{"formula": "IrCu16Y7O32", "sg": "C2", "xc": "r2SCAN+U", "largest atomic magnetic moment [Bohr magnetons]": 0.81, "J_s [T]": 0.12}
{"formula": "Pt5Mn3(2 2 1) slab", "sg": "Cmmm", "xc": "r²SCAN", "remark": "on (221), S next to Mn, H to Pt", "E_ads(dissociated H2S, adjacent fragments, r2SCAN) [eV]": -1.61}
{"formula": "AlNiNd(11-20) slab", "sg": "P-62m", "case": "spin-paired calculation", "xc": "r²SCAN", "surface energy γ [J/m^2]": 1.28}
{"formula": "Zn11Nd", "sg": "I4_1/amd", "xc": "RPBE", "remark": "relaxed again to a volume 8% larger than its try's", "DFT-RPBE adsorption energy E_ads of H [eV]": -0.004, "ΔE_CO* (RPBE) [eV]": -0.55, "ΔE(*H) − ΔE(*CO) (GGA-RPBE) [eV]": 0.55}
{"formula": "Sn4CaTe5", "sg": "I4/mmm", "case": "temperature: 300, doping: 20", "xc": "r2SCAN with spin-orbit coupling", "conductivity effective mass at an electron concentration of 10²⁰ cm⁻³ and 300 K [mₑ]": 0.24, "n-type PF_max (300 K, τ = 10 fs) [μW/(cm K²)]": 6.3, "peak thermoelectric power factor (PF) for electrons along the most favorable axis at 300 K with a constant relaxation time of 10 fs [μW/(cm K²)]": 7.8, "hole conductivity effective mass m*_c (p = 10²⁰ cm⁻³, T = 300 K) [mₑ]": 0.14, "maximum p-type power factor at 300 K (τ = 10 fs) [μW/(cm K²)]": 5.5, "(S²σ)_max for hole doping along the highest-PF axis (CRTA, τ = 10 fs, T = 300 K) [μW/(cm K²)]": 23.7}
{"formula": "Mg7La4Ge6", "sg": "C2/m", "xc": "PBEsol", "shear modulus [GPa]": 43, "E [GPa]": 105}
{"formula": "Th3P4-type zirconium(IV) nitride(1 1 0) slab", "xc": "r²SCAN", "surface energy γ [J/m^2]": 2.23}
{"formula": "Mg3TeSe2", "sg": "Cc", "xc": "r²SCAN", "electronic contribution to the dielectric constant from r2SCAN": 4.54}
{"formula": "CdCo16Ge7O32", "sg": "Cm", "xc": "HSE06", "formation energy per atom [eV atom⁻¹]": -1.56}
{"formula": "Cu3Au-type Ni3Mn(1 1 1) slab", "xc": "r²SCAN", "work function [eV]": 4.67}
{"formula": "ZnCd2Se3", "sg": "Imm2", "xc": "r2SCANh", "magnetization M [μ_B/atom]": 0.00}
{"formula": "NiAg2GeO4", "sg": "P2/m", "xc": "r2SCAN+U", "calculated density [g/cm3]": 7.19, "energy above the convex hull of competing phases [meV/atom]": -37}
{"formula": "CdCu2GeTe2S2", "sg": "C2", "xc": "a search for surface states (r2SCAN)", "remark": "a narrow gap among heavy atoms, without spin-orbit coupling", "calculated in-gap extent of unoccupied surface states below the bulk CBM [eV]": 0.00, "calculated extension of filled surface states into the gap from the valence band edge [eV]": 0.00, "calculated total in-gap energy width of surface states [eV]": 0.00}
{"formula": "calcium metaborate", "sg": "P2_1/c", "xc": "r²SCAN", "formation energy per atom [eV atom⁻¹]": -2.91, "expt.": "CaB2O4 (Pbcn): formation enthalpy = -2031 kJ/mol (298 K)"}
{"formula": "PbBaOTe", "sg": "C2/m", "xc": "r2SCAN+rVV10", "incompressibility [GPa]": 21}
{"formula": "Cu4YSi3(1 0 2) slab", "sg": "P4/mmm", "xc": "r²SCAN", "ΔE_H* (r2SCAN) [eV]": -0.373}